Computed values

WC predicts that AgRh2Y3 (P4/mmm) ((001)-plane biaxial strain: -0.75%) has an atomic volume of 20.5 A^3/atom.
HSE06 gives Ta8Si3C (P422) (remark: without LO-TO splitting) a highest optical phonon frequency at Γ of 480 cm-1.
PBEsol predicts that Ga2Cu2ZrSc (P-6m2) has a C33 of 134.1 GPa, a C44 of 71.01 GPa, a Drude plasma energy ħω_p averaged over directions of 3.180 eV, an intraband plasma energy for polarisation parallel to the basal plane of 2.890 eV, an intraband plasma frequency ωp (E ∥ c) of 3.692 eV and a (ρλ)_avg over directions of 13.68 10⁻¹⁶ Ω m².
PBEsol gives Zr2ScMgN (P4/mmm) a compression modulus of 122 GPa.
r2SCAN gives Mo2YLa5O12 (P1) (remark: not the ground state; doubtful: two programs disagree under PBEsol) a largest on-site spin moment of 1.994 Bohr magnetons.
HSE12 predicts that CdAg2GeTe2Se2 (C2) has a calculated band gap of 1.00 eV.
PET-MAD-S 1.6 (machine-learned potential) predicts that MoVTi2C4 (P2/m) has an atomic volume of 9.9 A^3/atom.
HSE06 gives Cu4RhSc (F-43m) a N(E) within ~0.2 eV of EF of 0.508 states/eV per atom.
optB88-vdW gives Al3Nb2 (P4/m) a N(E) within ~0.2 eV of EF of 0.517 states/eV per atom.
PBEsol gives AlGa2AsP4 (Amm2) a heat of formation of -0.17 eV atom⁻¹.
MS2 gives AuNb3 (P4/mmm) a N(E) within ~0.2 eV of EF of 1.005 states/eV per atom and a ⟨vF⟩ of 3.331 10⁵ m/s.
HSE06 predicts that B20 PtAl (P213) (+3.6% uniaxial strain along [111], other dimensions held) (remark: without LO-TO splitting) has a highest optical phonon frequency at Γ of 328 cm-1.
MACE-MPA-0 (machine-learned potential) gives ordered Cs0.5Rb0.5LuO2 (P-6m2) a heat of formation of -2.85 eV atom⁻¹.
HSE06 predicts that ordered Ge0.75Si0.25 (R3m) ((0001)-plane biaxial strain: -1%) has a calculated lowest direct bandgap of 1.277 eV, a strain energy per atom of 3.032 meV per atom and a ⟨σ∥⟩ (tension positive) of -2.172 GPa.
r2SCAN gives MnMgSe2 (Cm) (remark: not the ground state) a density of 3.792 g/cm3, a mean NN distance of 2.556 Å, a lattice constant a of 13.90 Å, a unit-cell edge length b of 4.196 Å, a c-axis lattice parameter of 7.236 Å and a β (conventional cell) of 100.0 deg.
PBEsol predicts that ScSbO4 (Cmmm) has an electron effective mass m* of 0.34 m₀.
OFR2 gives Rh3Y2Ge (R-3m) a N(E) within ~0.2 eV of EF of 0.549 states/eV per atom.
HISS gives Ti4CoP (I422) a N(E) within ~0.2 eV of EF of 0.602 states/eV per atom.
vdW-DF3-opt1 gives TaTi2Ru3 (P4/mmm) a heat of formation of -0.63 eV atom⁻¹.
r2SCAN predicts that Zn4OTe3 (P-43m) (+1.5% biaxial strain in the (001) plane) (remark: doubtful) has a N(E) within ~0.2 eV of EF of 0.128 states/eV per atom.
MS0 gives AlGaScN3 (P-3m1) a mh* (harmonic average over directions) of 0.661 m₀.
PBEsol predicts that AuScC2 (Amm2) has a N(E) within ~0.2 eV of EF of 0.360 states/eV per atom, a ⟨vF⟩ of 4.018 10⁵ m/s, a Drude plasma energy ħω_p averaged over directions of 3.699 eV and a (ρλ)_avg over directions of 16.91 10⁻¹⁶ Ω m².
SG4 predicts that Hf2C (P-31m) has a N(E) within ~0.2 eV of EF of 0.818 states/eV per atom.
PBEsol gives ordered Mg0.4Hg0.2Zn0.4Te (R3m) (strained +4.5% in shear between [0001] and [11-20]) a strain energy per atom of 2.426 meV per atom and a shear stress component of 0.552 GPa.
HSE06 gives Ra3SrCa2Se3Te3 (Cm) a calculated band gap of 2.51 eV.
PBEsol predicts that In2CdSiO6 (R3) has an isotropic shear modulus μ (Hill approximation) of 61.39 GPa, a Young's modulus E in the Hill approximation of 164.1 GPa, a C11 of 306.2 GPa, a C12 of 163.6 GPa and a C13 of 97.32 GPa.
r2SCANh predicts that Ac2NOBr (I-4m2) has a calculated band gap of 1.84 eV.
GFN1-xTB (tight binding) predicts that Si2CGe (P-4m2) (at a pressure of 2.5 GPa) has an atomic volume of 16.0 A^3/atom.
TM predicts that chalcopyrite-type CuPN2 has an atomic volume of 9.5 A^3/atom.
r2SCAN gives MoYN3 (Cmcm) a heat of formation of -1.11 eV atom⁻¹.
PET-OMat-S (machine-learned potential) predicts that ordered HgSe0.2Te0.8 (Imm2) has a compression modulus of 32 GPa.
PET-OMAD-S (machine-learned potential) gives GaAgY (P63/mmc) a compression modulus of 76 GPa.